Task: estimate the r2SCAN+rVV10 result for amorphous Hf58Ge30Si12 oxide (remark: a learned potential made the glass; this method failed its lab check; its conductivities tend to be low).
Answer: Allen-Feldman thermal conductivity (600 K) 0.763 W/(m K)

Q: What does r2SCAN+rVV10 give for amorphous HfO₂-Y₂O₃ (29.9 mol% Y₂O₃, balance HfO₂) (remark: a learned potential made the glass; this method failed its lab check; its conductivities tend to be low)?
A: The Allen-Feldman thermal conductivity (100 K) is 0.443 W/(m K), the Allen-Feldman thermal conductivity (150 K) is 0.609 W/(m K), the Allen-Feldman thermal conductivity (200 K) is 0.728 W/(m K), the Allen-Feldman thermal conductivity (250 K) is 0.811 W/(m K), the Allen-Feldman thermal conductivity (400 K) is 0.938 W/(m K) and the Allen-Feldman thermal conductivity (500 K) is 0.976 W/(m K).

Q: What does r2SCAN+rVV10 give for amorphous La₂O₃-doped ZrO₂ (17.6 mol% La₂O₃) (remark: a learned potential made the glass; this method failed its lab check; its conductivities tend to be low)?
A: The Allen-Feldman thermal conductivity (100 K) is 0.450 W/(m K), the Allen-Feldman thermal conductivity (150 K) is 0.625 W/(m K), the Allen-Feldman thermal conductivity (200 K) is 0.747 W/(m K), the Allen-Feldman thermal conductivity (250 K) is 0.829 W/(m K), the Allen-Feldman thermal conductivity (400 K) is 0.953 W/(m K) and the Allen-Feldman thermal conductivity (500 K) is 0.990 W/(m K).

Task: estimate the r2SCAN+rVV10 result for amorphous Zn₀.₆₅In₀.₃₅O₁.₁₇₅ (remark: a learned potential made the glass; this method failed its lab check; its conductivities tend to be low).
Answer: Allen-Feldman thermal conductivity (100 K) 0.471 W/(m K), Allen-Feldman thermal conductivity (150 K) 0.605 W/(m K), Allen-Feldman thermal conductivity (200 K) 0.694 W/(m K), Allen-Feldman thermal conductivity (250 K) 0.755 W/(m K), Allen-Feldman thermal conductivity (400 K) 0.844 W/(m K) and Allen-Feldman thermal conductivity (500 K) 0.869 W/(m K)

Q: What does r2SCAN+rVV10 give for amorphous Si95Mg5 oxide (remark: a learned potential made the glass; this method failed its lab check; its conductivities tend to be low)?
A: The Allen-Feldman thermal conductivity (100 K) is 0.481 W/(m K), the Allen-Feldman thermal conductivity (150 K) is 0.669 W/(m K), the Allen-Feldman thermal conductivity (200 K) is 0.799 W/(m K), the Allen-Feldman thermal conductivity (250 K) is 0.894 W/(m K), the Allen-Feldman thermal conductivity (400 K) is 1.06 W/(m K) and the Allen-Feldman thermal conductivity (500 K) is 1.12 W/(m K).

Task: estimate the r2SCAN+rVV10 result for amorphous Zn43Sn37In20 oxide (remark: a learned potential made the glass; this method failed its lab check; its conductivities tend to be low).
Answer: Allen-Feldman thermal conductivity (100 K) 0.452 W/(m K), Allen-Feldman thermal conductivity (150 K) 0.594 W/(m K), Allen-Feldman thermal conductivity (200 K) 0.692 W/(m K), Allen-Feldman thermal conductivity (250 K) 0.759 W/(m K), Allen-Feldman thermal conductivity (400 K) 0.861 W/(m K) and Allen-Feldman thermal conductivity (500 K) 0.891 W/(m K)

Q: What does r2SCAN+rVV10 give for amorphous Ge25Si25Te50 (remark: a learned potential made the glass; this method failed its lab check; its conductivities tend to be low)?
A: The Allen-Feldman thermal conductivity (100 K) is 0.135 W/(m K), the Allen-Feldman thermal conductivity (150 K) is 0.142 W/(m K), the Allen-Feldman thermal conductivity (200 K) is 0.146 W/(m K), the Allen-Feldman thermal conductivity (250 K) is 0.147 W/(m K), the Allen-Feldman thermal conductivity (400 K) is 0.149 W/(m K) and the Allen-Feldman thermal conductivity (500 K) is 0.149 W/(m K).

Task: estimate the r2SCAN+rVV10 result for amorphous Te₄₅Ge₃₄Se₂₁ (remark: a learned potential made the glass; this method failed its lab check; its conductivities tend to be low).
Answer: Allen-Feldman thermal conductivity (100 K) 0.131 W/(m K), Allen-Feldman thermal conductivity (150 K) 0.137 W/(m K), Allen-Feldman thermal conductivity (200 K) 0.139 W/(m K), Allen-Feldman thermal conductivity (250 K) 0.140 W/(m K), Allen-Feldman thermal conductivity (400 K) 0.141 W/(m K) and Allen-Feldman thermal conductivity (500 K) 0.142 W/(m K)

Task: estimate the r2SCAN+rVV10 result for amorphous Sb53Te26Se21 (remark: a learned potential made the glass; this method failed its lab check; its conductivities tend to be low).
Answer: Allen-Feldman thermal conductivity (600 K) 0.168 W/(m K)

Q: What does r2SCAN+rVV10 give for amorphous MgO/Al₂O₃-doped SiO₂ (13.5 mol% MgO and 4.2 mol% Al₂O₃) (remark: a learned potential made the glass; this method failed its lab check; its conductivities tend to be low)?
A: The Allen-Feldman thermal conductivity (600 K) is 1.20 W/(m K).

Task: estimate the r2SCAN+rVV10 result for amorphous SiO₂-Y₂O₃-Al₂O₃ (21.1 mol% Y₂O₃ and 15 mol% Al₂O₃, balance SiO₂) (remark: a learned potential made the glass; this method failed its lab check; its conductivities tend to be low).
Answer: Allen-Feldman thermal conductivity (600 K) 0.971 W/(m K)

Q: What does r2SCAN+rVV10 give for amorphous ZrO₂-doped Ta₂O₅ (23 mol% ZrO₂) (remark: a learned potential made the glass; this method failed its lab check; its conductivities tend to be low)?
A: The Allen-Feldman thermal conductivity (600 K) is 0.823 W/(m K).

Q: What does r2SCAN+rVV10 give for amorphous Si₀.₅₈Ca₀.₄₂O₁.₁₉N₀.₂₆ (remark: a learned potential made the glass; this method failed its lab check; its conductivities tend to be low)?
A: The Allen-Feldman thermal conductivity (600 K) is 1.02 W/(m K).

Task: estimate the r2SCAN+rVV10 result for amorphous Si₀.₅₃Mg₀.₄₇O₀.₇₅N₀.₅₂ (remark: a learned potential made the glass; this method failed its lab check; its conductivities tend to be low).
Answer: Allen-Feldman thermal conductivity (100 K) 0.515 W/(m K), Allen-Feldman thermal conductivity (150 K) 0.780 W/(m K), Allen-Feldman thermal conductivity (200 K) 0.968 W/(m K), Allen-Feldman thermal conductivity (250 K) 1.10 W/(m K), Allen-Feldman thermal conductivity (400 K) 1.32 W/(m K) and Allen-Feldman thermal conductivity (500 K) 1.39 W/(m K)

Task: estimate the r2SCAN+rVV10 result for amorphous Li₂O-doped SiO₂ (9.3 mol% Li₂O) (remark: a learned potential made the glass; this method failed its lab check; its conductivities tend to be low).
Answer: Allen-Feldman thermal conductivity (600 K) 1.14 W/(m K)

Q: What does r2SCAN+rVV10 give for amorphous La61Hf34Ta5 oxide (remark: a learned potential made the glass; this method failed its lab check; its conductivities tend to be low)?
A: The Allen-Feldman thermal conductivity (600 K) is 0.861 W/(m K).

Q: What does r2SCAN+rVV10 give for amorphous Te₅₉As₄₁ (remark: a learned potential made the glass; this method failed its lab check; its conductivities tend to be low)?
A: The Allen-Feldman thermal conductivity (600 K) is 0.130 W/(m K).

Task: estimate the r2SCAN+rVV10 result for amorphous Se₄₉S₂₉As₂₂ (remark: a learned potential made the glass; this method failed its lab check; its conductivities tend to be low).
Answer: Allen-Feldman thermal conductivity (100 K) 0.123 W/(m K), Allen-Feldman thermal conductivity (150 K) 0.129 W/(m K), Allen-Feldman thermal conductivity (200 K) 0.132 W/(m K), Allen-Feldman thermal conductivity (250 K) 0.133 W/(m K), Allen-Feldman thermal conductivity (400 K) 0.134 W/(m K) and Allen-Feldman thermal conductivity (500 K) 0.135 W/(m K)

Q: What does r2SCAN+rVV10 give for amorphous Si₀.₈₁Mg₀.₁₉O₁.₅₈N₀.₁₆ (remark: a learned potential made the glass; this method failed its lab check; its conductivities tend to be low)?
A: The Allen-Feldman thermal conductivity (100 K) is 0.479 W/(m K), the Allen-Feldman thermal conductivity (150 K) is 0.688 W/(m K), the Allen-Feldman thermal conductivity (200 K) is 0.834 W/(m K), the Allen-Feldman thermal conductivity (250 K) is 0.939 W/(m K), the Allen-Feldman thermal conductivity (400 K) is 1.12 W/(m K) and the Allen-Feldman thermal conductivity (500 K) is 1.19 W/(m K).

Task: estimate the r2SCAN+rVV10 result for amorphous Si₀.₅₃C₀.₄₇ (ρ = 2.259 g/cm³) (remark: a learned potential made the glass; this method failed its lab check; its conductivities tend to be low).
Answer: Allen-Feldman thermal conductivity (100 K) 0.419 W/(m K), Allen-Feldman thermal conductivity (150 K) 0.638 W/(m K), Allen-Feldman thermal conductivity (200 K) 0.784 W/(m K), Allen-Feldman thermal conductivity (250 K) 0.881 W/(m K), Allen-Feldman thermal conductivity (400 K) 1.02 W/(m K) and Allen-Feldman thermal conductivity (500 K) 1.06 W/(m K)

Q: What does r2SCAN+rVV10 give for amorphous HfO₂-Al₂O₃-TiO₂ (21.2 mol% Al₂O₃ and 15.8 mol% TiO₂, balance HfO₂) (remark: a learned potential made the glass; this method failed its lab check; its conductivities tend to be low)?
A: The Allen-Feldman thermal conductivity (600 K) is 1.14 W/(m K).

Q: What does r2SCAN+rVV10 give for amorphous Te₇₀Si₁₇Se₁₃ (remark: a learned potential made the glass; this method failed its lab check; its conductivities tend to be low)?
A: The Allen-Feldman thermal conductivity (100 K) is 0.112 W/(m K), the Allen-Feldman thermal conductivity (150 K) is 0.116 W/(m K), the Allen-Feldman thermal conductivity (200 K) is 0.117 W/(m K), the Allen-Feldman thermal conductivity (250 K) is 0.118 W/(m K), the Allen-Feldman thermal conductivity (400 K) is 0.119 W/(m K) and the Allen-Feldman thermal conductivity (500 K) is 0.119 W/(m K).

Task: estimate the r2SCAN+rVV10 result for amorphous HfO₂-TiO₂-Ta₂O₅ (26 mol% TiO₂ and 4.2 mol% Ta₂O₅, balance HfO₂) (remark: a learned potential made the glass; this method failed its lab check; its conductivities tend to be low).
Answer: Allen-Feldman thermal conductivity (600 K) 1.03 W/(m K)

Task: estimate the r2SCAN+rVV10 result for amorphous Ge₃₅S₃₁Sb₂₁Te₁₃ (remark: a learned potential made the glass; this method failed its lab check; its conductivities tend to be low).
Answer: Allen-Feldman thermal conductivity (600 K) 0.180 W/(m K)